Compound  Space group  Functional  Optical dielectric constant  Refractive index  Δn  Normal-incidence reflectivity from ε_∞  Clamped-ion polarisability [Å³ per formula unit]
monoclinic FLuO3Se  P21/c  hybrid DFT (HSE06)  3.32  1.82  0.145  0.085  8.09